DFT results

compound  space group  case  experiment  theory  remark  result
NdScSb  I4/mmm, No. 139  -  -  r2SCAN  -  volume 27.6 Å³/atom
CoSi26C27(111)  F-43m, No. 216  -  -  r2SCAN  -  specific surface energy 3.16 J/m²
Pb7SnTe8  Fm-3m, No. 225  -  -  r²SCAN+rVV10  -  formation enthalpy -0.46 eV per atom
SbAs  R3m, No. 160  -  SbAs (allemontite, R-3m): density 6 g/cm³  LDA  -  density 6.67 g/cm³; energy relative to competing phases 6 meV/atom; DOS(EF) 0.11 per eV per atom
MgAgAs-type ErPdSb  -  -  -  r2SCAN  -  formation enthalpy -1.25 eV per atom
beta-B2O3  Cmc21, No. 36  -  B2O3 (amorphous): optical gap 7.2 eV  HSE06  -  theoretical electronic band gap 10.64 eV
LiMg6InO8  P4/mmm, No. 123  -  -  r2SCAN  -  density 4.27 g/cm³; cohesive energy Ec 5.00 eV per atom
Dy3CuSnSe7  P63, No. 173  -  -  r²SCAN+rVV10  -  modulus of rigidity 26 GPa; modulus of elasticity in tension 69 GPa
zinc blende MgS  -  -  -  r²SCAN, for its lowest face  -  surface energy γ 0.68 J/m²; ionisation potential (IP) of the facet 6.61 eV
SrPbCl2F2(111)  P4mm, No. 99  -  -  r2SCAN  -  specific surface energy 0.42 J/m²
HfVO4  P2/c, No. 13  -  -  HSEsol  -  formation enthalpy -3.19 eV per atom
AlTaCl8  Cmcm, No. 63  -  -  r²SCAN+rVV10  -  total magnetic moment per atom 0.00 μB per atom
Fe4Al3Si(103)  P4/mmm, No. 123  -  -  r2SCAN  -  vacuum work function 4.52 eV
ScTi  Pbcm, No. 57  -  -  r2SCAN  -  total magnetic moment per atom 0.00 μB per atom
Cu3Sn  Pmmn, No. 59  C(i) center  -  BEEF-vdW  -  volume occupied by a single inserted C atom 17.6 Å3; M_tot(host cell + one C atom) − M_tot(host cell) 0.00 μB
Fe7Co4Ga  Cmmm  -  -  r2SCAN  -  formation enthalpy -0.17 eV per atom
FePd2Se2  Ibam, No. 72  -  -  r2SCAN  -  density 8.49 g/cm³; energy relative to competing phases 90 meV/atom; cohesive energy Ec 3.84 eV per atom; DOS(EF) 0.47 per eV per atom
LaCrOS2  Pnma, No. 62  -  -  r²SCAN+rVV10  -  K0 102 GPa
Sr2MgPt7P3  I-4m2, No. 119  -  -  r2SCAN  -  K0 149 GPa
HT-clinoenstatite MgSiO3  -  -  MgSiO3 (enstatite, Pbca): band gap 8.8 eV (300 K, normal-incidence specular reflectance)  TASK  -  theoretical electronic band gap 7.37 eV
Y12Cu5In  Immm  (110) surface  -  r2SCAN  perhaps lowered by a distortion  specific surface energy 1.13 J/m²
BaThO3  Pnma, No. 62  -  -  HSE06  -  theoretical electronic band gap 5.53 eV
Sc3Fe2Si3  Cmcm  no spin  -  r2SCAN  -  theoretical electronic band gap 0.00 eV
K16Si7CSe8S16  Cm, No. 8  -  -  HSE06  -  theoretical electronic band gap 3.01 eV
CaTi2SnO6(001)  Amm2, No. 38  -  -  r2SCAN  may be polar  specific surface energy 1.07 J/m²
Si2TeS  Pmc21, No. 26  -  -  HSE06  -  theoretical electronic band gap 0.00 eV
Ca3In2Ge3  Pnma  -  -  r2SCAN  -  volume 25.0 Å³/atom
GdLuO3  Pnma, No. 62  -  -  r2SCAN  -  modulus of rigidity 74 GPa; modulus of elasticity in tension 192 GPa
D8₈ Mn5Si3(10-10)  -  -  -  r2SCAN  -  vacuum work function 4.73 eV
Rh2HfGa  I4/mmm  -  -  r2SCAN  -  density 12.33 g/cm³; energy relative to competing phases -78 meV/atom; cohesive energy Ec 6.00 eV per atom; DOS(EF) 0.24 per eV per atom
Fe8Co  I4/mmm, No. 139  -  -  r²SCAN+rVV10  -  volume 11.5 Å³/atom
BaPd5  P6/mmm  -  -  r2SCAN  -  formation enthalpy -0.36 eV per atom